Calculated properties

Q: What does r2SCAN+rVV10 give for a free-standing (011) slab of monoclinic (P21/c) Hf0.5Zr0.5O2 with 8 cation layers (ordering: alternating Hf/Zr planes, added O (as peroxide): 1 per face per cell, cell area: 38 Å²) (remark: not checked against measurements)?
A: The cation layer 1–2 spacing (numbering from the higher-E_vac side) is 1.339 angstrom, the cation layer 2–3 spacing (numbering from the higher-E_vac side) is 2.227 angstrom, the cation layer 3–4 spacing (numbering from the higher-E_vac side) is 1.514 angstrom, the cation layer 4–5 spacing (numbering from the higher-E_vac side) is 2.157 angstrom, the cation layer 5–6 spacing (numbering from the higher-E_vac side) is 1.518 angstrom and the cation layer 6–7 spacing (numbering from the higher-E_vac side) is 2.202 angstrom.